Simulation summary

Calculations on LaHICl (P63mc) with r2SCAN+rVV10 yield a mean force-constant self-term for La of 155 N/m, a mean force-constant self-term for H of 51 N/m, a mean force-constant self-term for I of 64 N/m and a mean force-constant self-term for Cl of 61 N/m.

With r2SCAN+rVV10, we obtain for ordered Cs0.125Rb0.5K0.375I (R-3m) a mean force-constant self-term for Cs of 36 N/m, a mean force-constant self-term for Rb of 26 N/m, a mean force-constant self-term for K of 22 N/m and a mean force-constant self-term for I of 26 N/m.

Calculations on NbCs2I2Br4 (I4/mmm) with r2SCAN+rVV10 yield a mean force-constant self-term for Cs of 20 N/m, a mean force-constant self-term for Nb of 173 N/m, a mean force-constant self-term for I of 58 N/m and a mean force-constant self-term for Br of 59 N/m.

Calculations on alpha-copper(II) iodate with r²SCAN yield a mean force-constant self-term for Cu of 189 N/m, a mean force-constant self-term for I of 572 N/m and a mean force-constant self-term for O of 210 N/m.

With r²SCAN, we obtain for PdBiSbO6 (P-31c) a mean force-constant self-term for Bi of 128 N/m, a mean force-constant self-term for Pd of 618 N/m, a mean force-constant self-term for Sb of 539 N/m and a mean force-constant self-term for O of 209 N/m.

With r²SCAN, we obtain for Zr2O(AsO4)2 (Cmce) a mean force-constant self-term for Zr of 359 N/m, a mean force-constant self-term for As of 811 N/m and a mean force-constant self-term for O of 276 N/m.

With r²SCAN, we obtain for GaRhY (Pnma) a mean force-constant self-term for Y of 101 N/m, a mean force-constant self-term for Rh of 94 N/m and a mean force-constant self-term for Ga of 102 N/m.

With r²SCAN, we obtain for SnZnCa (P63mc) a mean force-constant self-term for Ca of 73 N/m, a mean force-constant self-term for Zn of 69 N/m and a mean force-constant self-term for Sn of 103 N/m.

Calculations on ZrCrSi (Pnma) with r²SCAN yield a mean force-constant self-term for Zr of 179 N/m, a mean force-constant self-term for Cr of 140 N/m and a mean force-constant self-term for Si of 176 N/m.

With r²SCAN, we obtain for half-Heusler BiNiY a mean force-constant self-term for Y of 128 N/m, a mean force-constant self-term for Ni of 81 N/m and a mean force-constant self-term for Bi of 134 N/m.

Calculations on Sn2NiFeNb2 (I-42d) with r²SCAN yield a mean force-constant self-term for Nb of 201 N/m, a mean force-constant self-term for Fe of 216 N/m, a mean force-constant self-term for Ni of 181 N/m and a mean force-constant self-term for Sn of 201 N/m.

With r²SCAN, we obtain for MnMgN2 (R-3m) a mean force-constant self-term for Mg of 174 N/m, a mean force-constant self-term for Mn of 299 N/m and a mean force-constant self-term for N of 251 N/m.